DFT results

[CCSD(T)//ωB97X-D3(BJ)] gas-phase dissociation SbCl2(OEt) → SbCl2 + OEt (remark: not checked against measurements; a structure keeps a stray imaginary mode): bond dissociation energy at 0 K = 3.24 eV
[ωB97M-V//ωB97X-D3(BJ)] cleavage of the CoF–Cl bond in gas-phase CoFCl (remark: not checked against measurements; a ground state's spin is unsure; spin-contaminated): bond dissociation energy at 0 K = 4.25 eV
[r²SCAN-D4//ωB97X-D3(BJ)] the gas-phase dissociation NH2Cl → NH2 + Cl (remark: not checked against measurements): bond dissociation energy at 0 K = 2.45 eV
[PBE0-D3(BJ)//ωB97X-D3(BJ)] cleavage of the Pt(OH)₂–O bond in gas-phase PtO(OH)₂ (remark: not checked against measurements; a ground state's spin is unsure): bond dissociation energy at 0 K = 3.01 eV
[ωB97M-V//ωB97X-D3(BJ)] C₂HF(g) dissociating to CF(g) and CH(g), parent molecule: fluoroacetylene (remark: not checked against measurements): bond dissociation energy at 0 K = 7.46 eV
[B2GP-PLYP-D3(BJ)//ωB97X-D3(BJ)] gas-phase dissociation Ru(allyl)Br(CO)3 → Ru(allyl)Br(CO)2 + CO (remark: not checked against measurements): bond dissociation energy at 0 K = 1.64 eV
[B2GP-PLYP-D3(BJ)//ωB97X-D3(BJ)] gas-phase dissociation MgCl(NMe2) → MgCl + NMe2 (remark: not checked against measurements): bond dissociation energy at 0 K = 2.82 eV
[r²SCAN-D4//ωB97X-D3(BJ)] Hf + NH₃ dissociation channel of the isolated Hf(NH₃) molecule (remark: not checked against measurements; an atom's spin-orbit lowering may be too small): bond dissociation energy at 0 K = 0.71 eV
[CCSD(T)//ωB97X-D3(BJ)] the gas-phase dissociation MeNHNH2 → NH2NHCH2 + H, parent molecule: methylhydrazine (remark: not checked against measurements): bond dissociation energy at 0 K = 3.94 eV
[PBE0-D3(BJ)//ωB97X-D3(BJ)] cleavage of the GeI₂–I bond in gas-phase GeI₃ (remark: not checked against measurements): bond dissociation energy at 0 K = 1.21 eV
[r²SCAN-D4//ωB97X-D3(BJ)] the gas-phase dissociation BMe2Cl → BMeCl + CH3 (remark: not checked against measurements): bond dissociation energy at 0 K = 4.13 eV
[ωB97M-V//ωB97X-D3(BJ)] the gas-phase dissociation TiCp2Me2 → TiCp2Me + CH3 (remark: not checked against measurements): bond dissociation energy at 0 K = 1.64 eV
[B2GP-PLYP-D3(BJ)//ωB97X-D3(BJ)] cleavage of the BF(NH₃)–F bond in gas-phase BF₂(NH₃) (remark: not checked against measurements; a ligand is only loosely held, with no true bond): bond dissociation energy at 0 K = 5.60 eV
[r²SCAN-D4//ωB97X-D3(BJ)] the gas-phase dissociation CF2Cl2 → CFCl2 + F (remark: not checked against measurements): bond dissociation energy at 0 K = 4.75 eV
[ωB97M-V//ωB97X-D3(BJ)] Ga + SH dissociation channel of the isolated Ga(SH) molecule (remark: not checked against measurements): bond dissociation energy at 0 K = 3.53 eV
[PBE0-D3(BJ)//ωB97X-D3(BJ)] CoCl(OH)(g) dissociating to CoCl(g) and OH(g) (remark: not checked against measurements): bond dissociation energy at 0 K = 4.06 eV
[CCSD(T)//ωB97X-D3(BJ)] gas-phase dissociation ZrCl(OMe)2 → Zr(OMe)2 + Cl (remark: not checked against measurements; a ground state's spin is unsure): bond dissociation energy at 0 K = 5.42 eV
[PBE0-D3(BJ)//ωB97X-D3(BJ)] gas-phase dissociation GeH(NMe2)2 → GeH(NMe2) + NMe2 (remark: not checked against measurements): bond dissociation energy at 0 K = 1.28 eV
[B2GP-PLYP-D3(BJ)//ωB97X-D3(BJ)] cleavage of the MoOBr–Cl bond in gas-phase MoOClBr (remark: not checked against measurements): bond dissociation energy at 0 K = 4.46 eV
[CCSD(T)//ωB97X-D3(BJ)] gas-phase dissociation V(OiPr) → V + OiPr (remark: not checked against measurements; a ground state's spin is unsure): bond dissociation energy at 0 K = 4.00 eV
[ωB97M-V//ωB97X-D3(BJ)] the gas-phase dissociation GeF2(OH) → GeF2 + OH (remark: not checked against measurements): bond dissociation energy at 0 K = 1.83 eV
[CCSD(T)//ωB97X-D3(BJ)] cleavage of the IrCl₂–H bond in gas-phase IrHCl₂ (remark: not checked against measurements): bond dissociation energy at 0 K = 2.74 eV
[B2GP-PLYP-D3(BJ)//ωB97X-D3(BJ)] gas-phase ZrO homolysis to Zr and O (remark: not checked against measurements; a ground state's spin is unsure; an atom's spin-orbit lowering may be too small): bond dissociation energy at 0 K = 7.84 eV
[PBE0-D3(BJ)//ωB97X-D3(BJ)] the gas-phase dissociation SnMe2I2 → SnMe2I + I (remark: not checked against measurements): bond dissociation energy at 0 K = 2.82 eV